Calculated properties

* PdNi6Al (P4/mmm, No. 123), biaxially strained by -1.6% in the (001) plane: DFT (PBEsol) DOS near EF (about ±0.2 eV) 1.288 states/eV per atom, spin polarisation near the Fermi level -55.22 %, largest atomic spin magnetic moment 0.438 μ_B, elastic strain energy 4.622 meV/atom, mean in-plane stress σ∥ (positive = tensile) -4.034 GPa
* Y2FeAl3 (R-3m, No. 166): LDA (VWN) DOS near EF (about ±0.2 eV) 0.892 states/eV per atom, spin polarisation near the Fermi level -25.87 %, largest atomic spin magnetic moment 2.022 μ_B
* HfNbC2 (P4/mmm): revTPSS DOS near EF (about ±0.2 eV) 0.295 states/eV per atom, mean Fermi speed 7.094 10⁵ m/s
* TiVGe4 (F222): DFT (PBEsol) DOS near EF (about ±0.2 eV) 0.445 states/eV per atom
* CoNi2Si6 (I4/mmm, No. 139), ε_biax = +1% in the (110) plane, all other strains zero: r2SCAN meta-GGA DOS near EF (about ±0.2 eV) 0.147 states/eV per atom
* Pt3NiSi4 (Pm): SCAN DOS near EF (about ±0.2 eV) 0.253 states/eV per atom
* B2 CoAl: MS2 DOS near EF (about ±0.2 eV) 0.317 states/eV per atom, mean Fermi speed 2.723 10⁵ m/s
* ThCr2Si2-type BaPd2As2, biaxially strained by +3.6% in the (001) plane: DFT (PBE) DOS near EF (about ±0.2 eV) 0.439 states/eV per atom